3C-gallium phosphide, Rh at the Ga position, most stable configuration of each charge state by DFT-HSE06 (remark: the spin is unsure; not checked against measurements) -> elastic dipole P at charge -1, Fermi level at the valence band maximum, with P_ij = P δ_ij (positive for expansion of the host) -1.3 eV
Ni (Fm-3m), Sb on Ni's site by DFT-PBEsol (remark: the same calculation in RPBE missed its lab check) -> isotropic elastic dipole (positive for lattice expansion) 11.9 eV
beta-silicon carbide, Mo in an interstitial position, ground-state configuration along the migration path by DFT-PBEsol (remark: not checked against measurements) -> triply degenerate eigenvalue of the elastic dipole tensor (q = 0, > 0 for dilatation of the crystal) 24.7 eV
zinc-blende aluminum arsenide, Ru in an interstitial position, ground-state configuration along the migration path by DFT-PBEsol (remark: not checked against measurements) -> triply degenerate eigenvalue of the elastic dipole tensor (q = 0, > 0 for dilatation of the crystal) 1.7 eV
zinc-blende indium phosphide (F-43m, cubic), Bi at the In position, most stable configuration of each charge state by DFT-HSE06 -> elastic dipole P at charge +1, Fermi level at the valence band maximum, with P_ij = P δ_ij (positive for expansion of the host) 5.6 eV